Calculated properties

compound, symmetry, case, theory, remark, result
Ba2YScS5, Cmc2_1, for T = 600 K, r2SCAN+rVV10, -, a-axis κph within one 100 nm crystallite 1.4 W m⁻¹ K⁻¹; κL along b in a single 100 nm grain 0.93 W m⁻¹ K⁻¹; κL along c in a single 100 nm grain 0.67 W m⁻¹ K⁻¹
defect chalcopyrite cadmium gallium telluride, I-4, -, r2SCAN+rVV10, -, specific heat at constant volume at 298 K 0.221 J g⁻¹ K⁻¹
Ti3Ni4Sb4, I-42m, -, r2SCAN+SOC, "The undoped crystal's own electrons and holes change the coefficient by 10 μV/K or more up to 10¹⁸ per cm³ at 600 K and up to 10²⁰ at 900 K, and the second set's often at heavier doping and lower temperature too. Those values, of which some even have their sign reversed, hang on the gap, and on giving electrons and holes the same relaxation time. HSE06 gives these bands a gap of 0.81 eV", number density of carriers of each sign without doping at 600 K 3.6e+17 cm^-3; number density of carriers of each sign without doping at 900 K 7.8e+18 cm^-3
AgAlTeS, I2_12_12_1, -, r2SCAN+rVV10, -, ΔE_hull 66 meV atom⁻¹; cohesive energy per atom 3.74 eV/atom; crystal density 4.85 g/cc; DFT+SOC formation energy -0.606 eV/atom
Ba2MgBi2, Cmc2_1, -, HSE06+SOC, -, σcc/τ at zero doping and T = 300 K 8.4e-05 ×10¹⁸ per Ω m s; σcc/τ at zero doping and T = 600 K 0.023 ×10¹⁸ per Ω m s; σcc/τ at zero doping and T = 900 K 0.20 ×10¹⁸ per Ω m s
Co2O(PO4), C2/c, -, r2SCAN+U and HSE06, -, electronic part of the relative permittivity (εel) 4.63; ionic dielectric constant ε_ion 10.7; refractive index (RI) 2.15; double refraction 0.412; sub-gap reflectivity R 0.133; electronic polarizability 11.3 Å³ per formula unit
LaCO, C2/m, electrons, HSE06+SOC, -, absolute Seebeck coefficient S(T = 900 K) at doping level N = 1e+18 cm⁻³ -755 uV/K; absolute Seebeck coefficient S(T = 900 K) at doping level N = 1e+19 cm⁻³ -557 uV/K; absolute Seebeck coefficient S(T = 900 K) at doping level N = 1e+20 cm⁻³ -360 uV/K; absolute Seebeck coefficient S(T = 900 K) at doping level N = 1e+21 cm⁻³ -170 uV/K
ordered Ga0.875Al0.125Sb, F-43m, -, DFT (r2SCAN), -, dimensionless Fröhlich hole–LO-phonon coupling strength 0.057; Fröhlich coupling constant αe 0.020
CaBi2PtO6, R3, -, DFT (r2SCAN), -, frequency of the most intense IR-active phonon 499 cm⁻¹; band strength A of the most intense IR absorption 1346 km/mol; sum of IR intensities 8112 km/mol; highest LO frequency of the IR-active modes 666 cm⁻¹
Pb2TeO5, C2/c, electrons, r2SCAN+SOC, -, absolute Seebeck coefficient S(T = 600 K) at doping level N = 1e+18 cm⁻³ -556 uV/K; absolute Seebeck coefficient S(T = 600 K) at doping level N = 1e+19 cm⁻³ -359 uV/K; absolute Seebeck coefficient S(T = 600 K) at doping level N = 1e+20 cm⁻³ -178 uV/K; absolute Seebeck coefficient S(T = 600 K) at doping level N = 1e+21 cm⁻³ -73 uV/K
ordered In0.75Al0.25As, P-43m, "3d core orbital of arsenic, reference: arsenic, in space group 166", DFT (r2SCAN), -, core-electron binding energy (CEBE) measured from the VB top 40.05 eV; BE shift -1.65 eV; core-level shift in the initial-state approximation -1.91 eV; final-state contribution to the core-level shift 0.25 eV
CaLaCoNbO6, Pc, at 300 K, r2SCAN+U, -, median heat-carrier MFP 35 nm; median phonon group velocity (heat-carrying modes) 3.2 km/s; median lifetime of the phonons responsible for heat conduction 10 ps